DFT results

We ran r2SCAN+D3(BJ) on Zn2SnSe2S2 (C2) and found that its atomic volume is 24 Å³ per atom. When Yb2AgRu3Si4 (C222) is calculated with PET-OMat-S (machine-learned potential), the polycrystalline transverse sound velocity is 2.759 km/s and the Debye temperature ΘD from the average sound velocity is 358.7 K.